Calculated properties

## a single Au adatom on Cu(110) under 3% of biaxial tension
r2SCAN+rVV10 results
closest Cu separation at the energetically most favourable adsorption site: 2.49 Å
vertical distance above the outermost atom of the clean surface, at the minimum-energy site: 1.29 Å
Bader charge at the most stable site: -0.43 e
Hirshfeld spin moment (absolute value) of the adsorbed atom at its global-minimum adsorption site: 0.00 Bohr magnetons